When the (11-20) LuScSbBi surface (space group R3m) (8.6 Å thick) is calculated with DFT (PBE), the surface energy per unit area is 0.93 J/m^2.
When the (10-10) surface of In6P3SbAs2 (space group P31m) (19.2 Å film) is calculated with DFT (PBEsol), the surface energy per unit area is 0.50 J/m^2.